According to HISS, the complex formed by a gallium vacancy and a germanium substitutional on gallium (V_Ga–Ge_Ga) in hexagonal gallium mononitride (net spin 1 μB at charge -1 and 0 μB at charge -2) has a generalized coordinate change ΔQ, charge states -1/-2 of 1.66 amu^½ Å and a largest atom displacement on changing charge state, -1/-2 of 0.10 angstrom.
According to HSE, Ga on Zn's site next to a vacancy of Zn in InGaZnO4 in P2/m (with its cations ordered, net spin 1 μB at charge +2 and 0 μB at charge +1) (remark: one charge is never the lowest (negative U)) has a generalized coordinate change ΔQ, charge states +2/+1 of 3.12 amu^½ Å and a largest atom displacement on changing charge state, +2/+1 of 0.27 angstrom.
According to DD-r²SCAN, Bi on Si's site in Si2N2O in Cmc21 (net spin 1 μB at charge 0 and 0 μB at charge -1) has a generalized coordinate change ΔQ, charge states 0/-1 of 4.71 amu^½ Å and a largest atom displacement on changing charge state, 0/-1 of 0.47 angstrom.
According to HISS, C on N's site next to a vacancy of Al in wurtzite AlN in P63mc (net spin 0 μB at charge +2 and 1 μB at charge +1) (remark: it has rearranged away from the named sites; the same atoms are lower as another defect; one charge is never the lowest (negative U); an unsure charge correction) has a generalized coordinate change ΔQ, charge states +2/+1 of 1.39 amu^½ Å and a largest atom displacement on changing charge state, +2/+1 of 0.25 angstrom.
According to r²SCAN, a vacancy of O in ZrSiO4 in I41/amd (net spin 1 μB at charge -1 and 0 μB at charge -2, in a metastable form at charge -1) (remark: the spin is unsure; a lower electronic state was found) has a generalized coordinate change ΔQ, charge states -1/-2 of 2.54 amu^½ Å and a largest atom displacement on changing charge state, -1/-2 of 0.24 angstrom.
According to DD-r²SCAN, the complex formed by interstitial hydrogen and a calcium substitutional on hafnium (H_i–Ca_Hf) in monoclinic hafnium(IV) oxide in P2_1/c (net spin 1 μB at charge -2 and 0 μB at charge -3, in a metastable form at charge -2) (remark: one charge is never the lowest (negative U); the pair isn't bound at some charges) has a generalized coordinate change ΔQ, charge states -2/-3 of 4.14 amu^½ Å and a largest atom displacement on changing charge state, -2/-3 of 0.51 angstrom.
At the r²SCAN level, an antimony substitutional on hafnium (Sb_Hf) in HfZrO4 (hafnium zirconate) in Pc (net spin 0 μB at charge +1 and 1 μB at charge 0) (remark: one charge is never the lowest (negative U)) shows a generalized coordinate change ΔQ, charge states +1/0 of 2.46 amu^½ Å and a largest atom displacement on changing charge state, +1/0 of 0.30 angstrom.
According to HSE, a near-interface V_Ga at HfO2/GaAs(110) (1.1 Å into the GaAs from interface 2, the lower (110) face of GaAs against HfO2, at a site bonded to 3 As + 1 O) (remark: one site in one model; includes a wider rearrangement of the stack; the defect moves or rebonds away from this site; not converged with the cell's size; this method missed its lab check; includes rebonding) has an offset ΔQ of the potential energy minima in the configuration coordinate diagram, -1/-3 of 25.0 amu^½ Å.
According to HSE, an arsenic substitutional on oxygen (As_O) in monoclinic zirconium(IV) oxide (on the O site with 3 Zr neighbours at a mean 2.09 Å, net spin 0 μB at charge +3 and 1 μB at charge +2, in a metastable form at charge +3) (remark: it has rearranged away from the named sites; one charge is never the lowest (negative U)) has a generalized coordinate change ΔQ, charge states +3/+2 of 4.89 amu^½ Å and a largest atom displacement on changing charge state, +3/+2 of 0.54 angstrom.
At the HSE level, oxygen vacancy near the a-ZrO2/a-Al2O3 interface (2.0 Å into the amorphous ZrO2 from interface 1, at a site bonded to 3 Zr) (remark: one site in one model; the glass itself may hold the carrier; the defect moves or rebonds away from this site; not converged with the cell's size; a lower structure may be missing; this method missed its lab check; includes rebonding) shows an offset ΔQ of the potential energy minima in the configuration coordinate diagram, +2/0 of 17.1 amu^½ Å.
According to HISS, C on N's site in h-BN in P63/mmc (net spin 0 μB at charge +1 and 1 μB at charge 0) has a generalized coordinate change ΔQ, charge states +1/0 of 0.65 amu^½ Å and a largest atom displacement on changing charge state, +1/0 of 0.05 angstrom.
At the DD-r²SCAN level, a phosphorus substitutional on oxygen (P_O) in cassiterite (tin(IV) oxide) (net spin 0 μB at charge +7 and 1 μB at charge +6, in a metastable form at charge +6) (remark: it has rearranged away from the named sites; one charge is never the lowest (negative U); an unsure charge correction) shows a generalized coordinate change ΔQ, charge states +7/+6 of 3.55 amu^½ Å and a largest atom displacement on changing charge state, +7/+6 of 0.20 angstrom.
At the HSE level, interstitial H near the interface of HfO2/SiO2 on Si0.75Ge0.25(001) strained to Si (1.3 Å into the amorphous SiO2 from interface 1, the upper (001) face of Si0.75Ge0.25 against SiO2, bonded to 1 Si at charge +1, bonded to 1 Si at charge -1) (remark: one site in one model; one charge is only metastable; its rebonding leaves an atom further out short of a bond; not converged with the cell's size; this method missed its lab check; includes rebonding) shows an offset ΔQ of the potential energy minima in the configuration coordinate diagram, +1/-1 of 18.7 amu^½ Å.
At the HSE06+D3(BJ) level, the oxygen interstitial (O_i) in the vicinity of the monolayer MoS2/a-HfO2 interface (0.1 Å into the monolayer MoS2 from interface 1, bonded to 1 S at charge 0, bonded to 1 H + 1 Hf at charge -2) (remark: one site in one model; a metastable level; the defect moves or rebonds away from this site; this method missed its lab check; includes rebonding) shows an offset ΔQ of the potential energy minima in the configuration coordinate diagram, -1/-2 of 8.5 amu^½ Å.
At the DD-r²SCAN level, the complex formed by an indium vacancy and a fluorine substitutional on oxygen (V_In–F_O) in c-diindium trioxide (on the In site with 6 O neighbours at a mean 2.19 Å, net spin 2 μB at charge +2 and 1 μB at charge +1) (remark: the same atoms are lower as another defect) shows a generalized coordinate change ΔQ, charge states +2/+1 of 3.01 amu^½ Å and a largest atom displacement on changing charge state, +2/+1 of 0.17 angstrom.
According to DD-r²SCAN, Bi on Al's site in rhombohedral LaAlO3 in R-3c (net spin 1 μB at charge +1 and 0 μB at charge 0) (remark: one charge is never the lowest (negative U)) has a generalized coordinate change ΔQ, charge states +1/0 of 4.25 amu^½ Å and a largest atom displacement on changing charge state, +1/0 of 0.35 angstrom.
At the HISS level, the complex formed by an arsenic vacancy and a tin substitutional on gallium (V_As–Sn_Ga) in ZB gallium monoarsenide (net spin 0 μB at charge 0 and 1 μB at charge -1) (remark: the same atoms are lower as another defect) shows a generalized coordinate change ΔQ, charge states 0/-1 of 4.92 amu^½ Å and a largest atom displacement on changing charge state, 0/-1 of 0.54 angstrom.
According to HISS, the complex formed by interstitial hydrogen and a chlorine substitutional on carbon (H_i–Cl_C) in 4H-carborundum (on the quasi-cubic site of C, net spin 0 μB at charge +2 and 1 μB at charge +1) has a generalized coordinate change ΔQ, charge states +2/+1 of 1.66 amu^½ Å and a largest atom displacement on changing charge state, +2/+1 of 0.29 angstrom.
At the HISS level, interstitial Pt in α-Al2O3 in R-3c (net spin 0 μB at charge +2 and 1 μB at charge +1) shows a generalized coordinate change ΔQ, charge states +2/+1 of 6.47 amu^½ Å and a largest atom displacement on changing charge state, +2/+1 of 0.40 angstrom.
At the DD-r²SCAN level, a technetium substitutional on silicon (Tc_Si) in beta-trisilicon tetranitride (net spin 0 μB at charge -3 and 1 μB at charge -4, in a metastable form at charge -4) (remark: one charge is never the lowest (negative U); an unsure charge correction) shows a generalized coordinate change ΔQ, charge states -3/-4 of 2.84 amu^½ Å and a largest atom displacement on changing charge state, -3/-4 of 0.27 angstrom.
According to HISS, C on O's site in MgO in Fm-3m (net spin 1 μB at charge +3 and 2 μB at charge +2, in a metastable form at charge +2) (remark: it has rearranged away from the named sites; one charge is never the lowest (negative U)) has a generalized coordinate change ΔQ, charge states +3/+2 of 3.04 amu^½ Å and a largest atom displacement on changing charge state, +3/+2 of 0.44 angstrom.
According to DD-r²SCAN, an yttrium substitutional on titanium (Y_Ti) in anatase titanium(IV) oxide (net spin 2 μB at charge +1 and 1 μB at charge 0) (remark: the same atoms are lower as another defect) has a generalized coordinate change ΔQ, charge states +1/0 of 2.96 amu^½ Å and a largest atom displacement on changing charge state, +1/0 of 0.24 angstrom.
At the r²SCAN level, a fluorine vacancy (V_F) in fluorite calcium difluoride (net spin 0 μB at charge +1 and 1 μB at charge 0) shows a generalized coordinate change ΔQ, charge states +1/0 of 3.54 amu^½ Å and a largest atom displacement on changing charge state, +1/0 of 0.23 angstrom.
According to HSE, near-interfacial C_i defect in an a-Al2O3/a-InGaZn4O7 stack (0.1 Å into the amorphous Al2O3 from interface 2, bonded to 2 O + 1 Zn at charge +3, bonded to 1 Ga + 1 O + 1 Zn at charge 0) (remark: one site in one model; one charge is only metastable; includes a wider rearrangement of the stack; the defect moves or rebonds away from this site; this method missed its lab check; includes rebonding) has an offset ΔQ of the potential energy minima in the configuration coordinate diagram, +2/0 of 25.8 amu^½ Å.